Ga3AsS3 (space group Cm); derived from HSE06, and from the study of doping limits (r2SCAN+rVV10, against HSE06's band edges); span between the two doping limits: 0.85 eV
Zn2ZrTiN4 (space group Pc); derived from HSE06, and from the study of doping limits (r2SCAN, against HSE06's band edges); span between the two doping limits: 0.60 eV
ordered Cs0.125K0.875Si (space group P4122); derived from HSE06, and from the study of doping limits (r2SCAN+rVV10, against HSE06's band edges); span between the two doping limits: 1.75 eV
AgMg6GaS8 (silver magnesium gallium sulfide) (space group Cm); derived from HSE06, and from the study of doping limits (r2SCAN, against HSE06's band edges); span between the two doping limits: 0.90 eV
Li2MgGeSe4 (space group I-4); derived from HSE06, and from the study of doping limits (r2SCAN, against HSE06's band edges); span between the two doping limits: 0.98 eV
Cu2ZnAl3PS5 (space group P-4); derived from HSE06, and from the study of doping limits (r2SCAN, against HSE06's band edges); span between the two doping limits: 0.64 eV
Li2ZnSiTe4 (space group I-4); derived from HSE06, and from the study of doping limits (r2SCAN+rVV10, against HSE06's band edges); span between the two doping limits: 0.72 eV
Li3NbS4 (lithium niobium sulfide) (space group I41/amd); derived from HSE06, and from the study of doping limits (r2SCAN+rVV10, against HSE06's band edges); span between the two doping limits: 1.39 eV
ZnAl2Te4 (space group I-4); derived from HSE06, and from the study of doping limits (r2SCAN+rVV10, against HSE06's band edges); span between the two doping limits: 1.37 eV
Mg31HgSe31 (space group P4mm); derived from HSE06, and from the study of doping limits (r2SCAN+rVV10, against HSE06's band edges); span between the two doping limits: 1.01 eV
LiCuAl2Ge4N8 (space group P1); derived from HSE06, and from the study of doping limits (r2SCAN, against HSE06's band edges); span between the two doping limits: 0.92 eV
MgGa2S4 (magnesium gallium sulfide) (space group R-3m); derived from HSE06+D3, and from the study of doping limits (r2SCAN+rVV10, against HSE06's band edges); span between the two doping limits: 1.43 eV
ZnSc2GeS6 (space group P21/c); derived from HSE06, and from the study of doping limits (r2SCAN, against HSE06's band edges); span between the two doping limits: 1.55 eV
Zn4PtO6 (space group Immm); derived from HSE06, and from the study of doping limits (r2SCAN, against HSE06's band edges); span between the two doping limits: 0.02 eV
Mg6Sb2Te3 (space group Imm2); derived from HSE06, and from the study of doping limits (r2SCAN+rVV10, against HSE06's band edges); span between the two doping limits: 0.54 eV
Mg3Ga2Se6 (space group C2); derived from HSE06, and from the study of doping limits (r2SCAN, against HSE06's band edges); span between the two doping limits: 1.03 eV
AgMg2GaSe4 (silver magnesium gallium selenide) (space group Pmn21); derived from HSE06, and from the study of doping limits (r2SCAN, against HSE06's band edges); span between the two doping limits: 1.30 eV
Mg2PtO4 (magnesium platinum oxide) (space group Imma); derived from HSE06, and from the study of doping limits (r2SCAN, against HSE06's band edges); span between the two doping limits: 1.65 eV
Li2MgSnSe4 (lithium magnesium tin selenide) (space group P21); derived from HSE06, and from the study of doping limits (r2SCAN+rVV10, against HSE06's band edges); span between the two doping limits: 0.69 eV
Zn2PI (space group I-42d); derived from HSE06, and from the study of doping limits (r2SCAN, against HSE06's band edges); span between the two doping limits: 1.39 eV
LiAg3Mg4Zn4Al4O16 (space group P1); derived from HSE06, and from the study of doping limits (r2SCAN, against HSE06's band edges); span between the two doping limits: 0.59 eV
Na8Mg9Al6SiP16 (space group Cm); derived from HSE06, and from the study of doping limits (r2SCAN, against HSE06's band edges); span between the two doping limits: 0.86 eV
NaInGeSe4 (space group P1); derived from HSE06, and from the study of doping limits (r2SCAN+rVV10, against HSE06's band edges); span between the two doping limits: 0.28 eV